Simulation summary

formula & symmetry & method & result \\
\hline
Na$_{8}$OF$_{3}$ & R$\bar{3}$m & r²SCAN+rVV10 & width of the hyperbolic range of photon energy 2.00 eV; chroma C* 33; lightness L* 82; redness a* -5; yellowness b* 33; least plasma energy over polarisations 0.85 eV \\
sodium tantalum niobium oxide NaTa$_{2}$Nb$_{2}$O$_{6}$ & P4/mmm & r²SCAN+rVV10 & width of the hyperbolic range of photon energy 0.00 eV; chroma C* 5; lightness L* 68; redness a* -4; yellowness b* 1; least plasma energy over polarisations 3.20 eV \\
LiZnGa & P63/mmc & DFT-r2SCAN & width of the hyperbolic range of photon energy 0.00 eV; chroma C* 3; lightness L* 85; redness a* 1; yellowness b* -2; least plasma energy over polarisations 6.39 eV \\
Sr-Pd-Cd compound SrPdCd$_{2}$ & Cmcm & DFT-r2SCAN & width of the hyperbolic range of photon energy 0.00 eV; chroma C* 13; lightness L* 84; redness a* 4; yellowness b* 12; least plasma energy over polarisations 3.60 eV \\
SnSb$_{2}$Te & R3m & r²SCAN+rVV10 & width of the hyperbolic range of photon energy 0.00 eV; chroma C* 3; lightness L* 84; redness a* 0.00; yellowness b* -3; share of sunlight that a flat surface absorbs 37 % \\
bismuth telluride Bi$_{2}$Te & P$\bar{3}$m1 & DFT-r2SCAN & width of the hyperbolic range of photon energy 0.00 eV; chroma C* 5; lightness L* 85; redness a* -2; yellowness b* -5; share of sunlight that a flat surface absorbs 39 % \\
Sr3In2Ge & Cmcm & r²SCAN+rVV10 & width of the hyperbolic range of photon energy 0.53 eV; chroma C* 1; lightness L* 74; redness a* -1; yellowness b* 0.00; least plasma energy over polarisations 0.98 eV \\
Ba-Ga-Al compound BaGa$_{3}$Al$_{2}$ & I4/mmm & DFT-r2SCAN & width of the hyperbolic range of photon energy 0.06 eV; chroma C* 5; lightness L* 82; redness a* 5; yellowness b* -2; least plasma energy over polarisations 1.81 eV \\
silver telluride AgTe$_{2}$ & P$\bar{3}$m1 & r²SCAN+rVV10 & width of the hyperbolic range of photon energy 0.00 eV; chroma C* 1; lightness L* 94; redness a* -1; yellowness b* 0.00; least plasma energy over polarisations 6.53 eV \\
Sc2Ni3Si & P63/mmc & DFT-r2SCAN & width of the hyperbolic range of photon energy 0.00 eV; chroma C* 2; lightness L* 79; redness a* -2; yellowness b* 1; least plasma energy over polarisations 2.45 eV \\
RaZnSbP & P4/nmm & r²SCAN+rVV10 & width of the hyperbolic range of photon energy 1.09 eV; chroma C* 12; lightness L* 59; redness a* 10; yellowness b* -7; least plasma energy over polarisations 1.08 eV \\
Lu-Pt compound Lu$_{2}$Pt & Pnma & DFT-r2SCAN & width of the hyperbolic range of photon energy 0.00 eV; chroma C* 6; lightness L* 76; redness a* -3; yellowness b* 5; least plasma energy over polarisations 1.75 eV \\
titanium osmium phosphide TiOsP & P$\bar{6}$2m & DFT-r2SCAN & width of the hyperbolic range of photon energy 0.00 eV; chroma C* 1; lightness L* 77; redness a* 0.00; yellowness b* -1; least plasma energy over polarisations 2.00 eV \\
Sc-Ga-Al compound ScGa$_{3}$Al$_{2}$ & P$\bar{3}$m1 & DFT-r2SCAN & width of the hyperbolic range of photon energy 0.00 eV; chroma C* 0.00; lightness L* 90; redness a* 0.00; yellowness b* 0.00; least plasma energy over polarisations 3.66 eV \\
AuCu3-type YIn3 & Pm-3m & DFT-r2SCAN & width of the hyperbolic range of photon energy 0.00 eV; lightness L* 88; least plasma energy over polarisations 6.44 eV \\
Sr-Pb compound SrPb$_{3}$ & Pm$\bar{3}$m & DFT-r2SCAN & width of the hyperbolic range of photon energy 0.00 eV; chroma C* 1; lightness L* 92; redness a* 1; yellowness b* 1; least plasma energy over polarisations 4.32 eV \\
B2 YCd & - & DFT-r2SCAN & width of the hyperbolic range of photon energy 0.00 eV; chroma C* 3; lightness L* 75; redness a* -1; yellowness b* 2; least plasma energy over polarisations 4.35 eV \\
lutetium telluride LuTe & P6$_{3}$/mmc & r²SCAN+rVV10 & width of the hyperbolic range of photon energy 0.00 eV; chroma C* 25; lightness L* 69; redness a* 8; yellowness b* 24; least plasma energy over polarisations 3.44 eV \\
Fe2P-type Pt$_{2}$Ge & - & DFT-r2SCAN & width of the hyperbolic range of photon energy 0.19 eV; chroma C* 3; lightness L* 81; redness a* -2; yellowness b* 3; least plasma energy over polarisations 3.80 eV \\
Na-Hg-Cd compound Na$_{7}$HgCd & F222 & DFT-r2SCAN & width of the hyperbolic range of photon energy 0.00 eV; chroma C* 8; lightness L* 93; redness a* 0.00; yellowness b* 8; least plasma energy over polarisations 4.15 eV \\
Pt-Ga-Al compound Pt$_{2}$GaAl$_{3}$ & Immm & r²SCAN+rVV10 & width of the hyperbolic range of photon energy 0.00 eV; chroma C* 11; lightness L* 74; redness a* 10; yellowness b* 5; least plasma energy over polarisations 4.53 eV \\
Sr-Pd-Cd compound Sr$_{2}$Pd$_{2}$Cd & Immm & DFT-r2SCAN & width of the hyperbolic range of photon energy 0.00 eV; chroma C* 9; lightness L* 75; redness a* -6; yellowness b* 7; least plasma energy over polarisations 3.92 eV \\
yttrium rhenium carbide YReC & P4$_{2}$/mmc & r²SCAN+rVV10 & width of the hyperbolic range of photon energy 0.00 eV; chroma C* 8; lightness L* 82; redness a* 2; yellowness b* 7; least plasma energy over polarisations 3.84 eV \\
Hf-Re compound HfRe$_{2}$ & P6$_{3}$/mmc & DFT-r2SCAN & width of the hyperbolic range of photon energy 0.00 eV; chroma C* 7; lightness L* 83; redness a* 0.00; yellowness b* 7; share of sunlight that a flat surface absorbs 38 % \\
Y-Co-Ga compound YCoGa$_{5}$ & P4/mmm & DFT-r2SCAN & width of the hyperbolic range of photon energy 0.00 eV; chroma C* 6; lightness L* 79; redness a* -1; yellowness b* -6; least plasma energy over polarisations 3.64 eV \\
Pt-Cu-Al compound PtCu$_{4}$Al$_{2}$ & R$\bar{3}$m & DFT-r2SCAN & width of the hyperbolic range of photon energy 0.00 eV; chroma C* 29; lightness L* 82; redness a* 9; yellowness b* 27; least plasma energy over polarisations 7.07 eV \\
LiMgIn & Pnma & DFT-r2SCAN & width of the hyperbolic range of photon energy 0.00 eV; chroma C* 2; lightness L* 88; redness a* -1; yellowness b* -2; least plasma energy over polarisations 2.65 eV \\
Zr2AsTe2 & R-3m & DFT-r2SCAN & width of the hyperbolic range of photon energy 0.03 eV; chroma C* 4; lightness L* 69; redness a* 3; yellowness b* -2; least plasma energy over polarisations 2.34 eV \\
Y$_{2}$GeTe$_{7}$ & Cmm2 & r²SCAN+D4 & width of the hyperbolic range of photon energy 1.19 eV; chroma C* 12; lightness L* 71; redness a* 12; yellowness b* -4; least plasma energy over polarisations 0.76 eV \\
Li2PtSi & P4/nmm & DFT-r2SCAN & width of the hyperbolic range of photon energy 0.09 eV; chroma C* 23; lightness L* 75; redness a* -2; yellowness b* 23; least plasma energy over polarisations 3.47 eV \\
Y-Pt-Pb compound Y$_{2}$Pt$_{2}$Pb & P4/mbm & DFT-r2SCAN & width of the hyperbolic range of photon energy 0.00 eV; chroma C* 5; lightness L* 80; redness a* -3; yellowness b* 3; least plasma energy over polarisations 4.00 eV \\
Na-Au compound Na$_{2}$Au & I4/mcm & DFT-r2SCAN & width of the hyperbolic range of photon energy 0.00 eV; chroma C* 10; lightness L* 90; redness a* -1; yellowness b* 10; least plasma energy over polarisations 4.35 eV \\